Crystal, Space group, Functional, L* (CIELAB colour), CIELAB red-green coordinate a*, Colour coordinate b*, C* value in CIELAB color space
BaZr4S8, R-3m, r²SCAN+rVV10, 56, -5, -14, 15
ordered RhGe0.25Si0.75, Pm, r2SCAN, 74, -1, -4, 4
YMg2Zn10, Fmmm, r2SCAN, 87, 0.00, 0.00, 0.00
SmPt2Si2, P4/nmm, r2SCAN, 71, 0.00, 7, 7
Sr2MnAlO6, Fm-3m, r²SCAN+U, 40, -1, -13, 13
Co2FeSi, P4/mmm, r2SCAN, 78, -3, 0.00, 3
Y3Mg2RuIr2Zn, Amm2, r2SCAN, 81, -1, 0.00, 1
SrPd3Sn, Imma, r2SCAN, 77, -3, -2, 4